Computed values

At the DFT (r2SCAN) level, an O atom (bonded to 1 In, 1 Ga and 1 Zn; 3.26 Å from the defect) at interstitial H (charge +1; as a hydroxyl; nearest metals Zn at 2.3 Å, Zn at 2.5 Å, In at 2.5 Å, In at 2.6 Å and In at 2.8 Å) in InGaZnO<sub>4</sub> (amorphous) (remark: not checked against measurements; a learned potential made the glass; without the cell's charged background, about 0.2 eV higher per unit of positive charge; with the core hole its sign may differ) shows an initial-state O 1s core-level shift (CLS) from the mean O binding energy in the defect-free film of -0.56 eV and an O 1s binding energy shift without final-state effects, relative to the same atom in the absence of the defect of 0.17 eV.